DFT results

| Crystal | Symmetry | System | Functional | Remark | Result |
|---|---|---|---|---|---|
| AuCu3-type YPt₃ | - | - | r2SCAN | - | lowest optical phonon at the zone centre (negative if imaginary) 118.6 cm⁻¹ |
| Cd3MgSSe3 | P3m1 | - | r2SCAN | - | lowest optical phonon at the zone centre (negative if imaginary) 29.42 cm⁻¹ |
| C₅H₄N₂O₃S₂ | P-1 | under 1.5 GPa | PET-MAD-S 1.6+D3(BJ) (machine-learned potential) | doubtful: it relaxed to a cell whose proportions differ from the given one's by over 8% | lowest optical phonon at the zone centre (negative if imaginary) 72.47 cm⁻¹ |
| Ru₄LiGaGe₂ | P4/mmm | - | PET-OMat-S (machine-learned potential) | - | lowest optical phonon at the zone centre (negative if imaginary) 68.20 cm⁻¹ |
| LaAu₄Al₃ | P4/mmm | - | HSE06 | - | lowest optical phonon at the zone centre (negative if imaginary) 42.46 cm⁻¹ |
| Ba₂SrHgO₄ | P2/m | - | PET-OMat-S (machine-learned potential) | - | lowest optical phonon at the zone centre (negative if imaginary) -58.01 cm⁻¹ |
| PdPtSi₂ | P4mm | - | LDA | - | lowest optical phonon at the zone centre (negative if imaginary) 119.8 cm⁻¹ |
| SrAsP2 | P-1 | - | PBEsol | - | lowest optical phonon at the zone centre (negative if imaginary) 61.18 cm⁻¹ |
| ordered Ca₃Sn₀.₅Si₀.₅O | P4/mmm | - | PBEsol | - | lowest optical phonon at the zone centre (negative if imaginary) 54.02 cm⁻¹ |
| MnFe₃Pd₃Ni | Pmm2 | - | SevenNet-0 (machine-learned potential) | - | lowest optical phonon at the zone centre (negative if imaginary) 25.07 cm⁻¹ |
| CrCo₈ | I4/mmm | - | SevenNet-0 (machine-learned potential) | - | lowest optical phonon at the zone centre (negative if imaginary) 96.68 cm⁻¹ |
| AgCuHgGeTe₄ | Ama2 | - | PET-OMat-S (machine-learned potential) | - | lowest optical phonon at the zone centre (negative if imaginary) 19.94 cm⁻¹ |
| HfMo₃W₂N₆ | P3m1 | - | MACE-MPA-0 (machine-learned potential) | - | lowest optical phonon at the zone centre (negative if imaginary) 61.35 cm⁻¹ |
| Mn₄GaC₂As | P-6m2 | - | MACE-MPA-0 (machine-learned potential) | - | lowest optical phonon at the zone centre (negative if imaginary) 41.12 cm⁻¹ |
| ZrRhGa | P6₃/mmc | - | SevenNet-l3i5 (machine-learned potential) | - | lowest optical phonon at the zone centre (negative if imaginary) -46.15 cm⁻¹ |
| RePd6Au2 | C2/m | - | MACE-MPA-0 (machine-learned potential) | - | lowest optical phonon at the zone centre (negative if imaginary) 66.87 cm⁻¹ |
| CsNa2Au3Sb2 | R-3m | - | WC | - | lowest optical phonon at the zone centre (negative if imaginary) 30.34 cm⁻¹ |
| RbPbAs | P6₃mc | - | PET-MAD-S 1.6+D3(BJ) (machine-learned potential) | - | lowest optical phonon at the zone centre (negative if imaginary) 32.62 cm⁻¹ |
| Ti₄P₅ | I4/m | - | PET-OMAD-S (machine-learned potential) | - | lowest optical phonon at the zone centre (negative if imaginary) 121.8 cm⁻¹ |
| AuCoS₂ | R-3m | - | LDA | - | lowest optical phonon at the zone centre (negative if imaginary) 78.30 cm⁻¹ |
| BaRuN₃ | Cmcm | - | PET-OMAD-S (machine-learned potential) | - | lowest optical phonon at the zone centre (negative if imaginary) -68.61 cm⁻¹ |
| Nb2WMo | Fm-3m | - | r2SCAN | - | lowest optical phonon at the zone centre (negative if imaginary) 173.8 cm⁻¹ |
| Ca₂TiSnO₆ | Fm-3m | - | PBEsol | - | lowest optical phonon at the zone centre (negative if imaginary) -225.6 cm⁻¹; mean electronic relative permittivity 4.943; long-wavelength refractive index (mean over directions) 2.223; birefringence (extraordinary less ordinary index) 0.000 |
| Be₂Hf | P6/mmm | - | PET-MAD-S 1.6 (machine-learned potential) | - | lowest optical phonon at the zone centre (negative if imaginary) 381.3 cm⁻¹ |
| Li2MgCdSb2 | P-4m2 | - | PBEsol | - | lowest optical phonon at the zone centre (negative if imaginary) 56.63 cm⁻¹ |
| ordered Mg₀.₂Cd₀.₄Zn₀.₄O | I-4m2 | - | PBEsol | - | lowest optical phonon at the zone centre (negative if imaginary) 52.86 cm⁻¹; onset of strong absorption (10 per μm) 2.159 eV; reflectance at 589 nm 14.35 %; refractive index at 589 nm 2.091; extinction coefficient at 589 nm 0.460; refractive index at 193 nm 2.008 |
| GeSeTe | - | free-standing 2D crystal, under an in-plane biaxial strain of -1% | SevenNet-0 (machine-learned potential) | - | lowest optical phonon at the zone centre (negative if imaginary) 59.06 cm⁻¹ |
| RuMn₂Al₃ | P4/mmm | - | PBEsol | - | lowest optical phonon at the zone centre (negative if imaginary) 142.7 cm⁻¹ |
| Ni3Co4 | I4/mmm | - | MACE-MPA-0 (machine-learned potential) | - | lowest optical phonon at the zone centre (negative if imaginary) 135.0 cm⁻¹ |
| Ni₄CrSe₈ | F-43m | - | PET-OMat-S (machine-learned potential) | not the ground state | lowest optical phonon at the zone centre (negative if imaginary) 63.50 cm⁻¹ |
| MgSn₂PbTe₄ | P2/m | - | PET-MAD-S 1.6 (machine-learned potential) | - | lowest optical phonon at the zone centre (negative if imaginary) 28.04 cm⁻¹ |
| NbRu₅Al₄ | P4/mmm | - | PBEsol | - | lowest optical phonon at the zone centre (negative if imaginary) 75.58 cm⁻¹ |